First-principles data

## partially F-terminated AlN(0001) (three F to every four top Al atoms), surface Al atom (bonded to 3 N and 2 F; 1.7 Å below the surface's top heavy atom; one of 3 alike)
r2SCAN on r2SCAN+rVV10 geometries results
remark: the slab has an unscreened polarization field
net Bader charge of the aluminum atom in the ground state: 2.44 e
net Bader charge of the core-ionized aluminum atom, core-hole charge included: 2.67 e

## alpha-aluminium oxide (R-3c), Mg at the Al position, charge -1, atom: Al with 6 O at 1.89 to 1.93 Å, 2.7 Å from the defect
DFT (r2SCAN) results
net Bader charge on Al in the ground state: 2.51 e
Bader charge difference Δq of Al (defective minus pristine crystal): 0.00 e

## one Al atom on free-standing monolayer h-BN with a single B vacancy, at 2% biaxial tension, in its adsorbed configuration
r2SCAN+rVV10 results
Bader charge of Al: 2.48 e
Hirshfeld magnetic moment of Al: 0.00 μ_B
M_tot: 0 μ_B
minimum Al–N separation: 1.71 Å